## MgTiCuGa [Pmmm]
r²SCAN results
theoretical band gap: 0.00 eV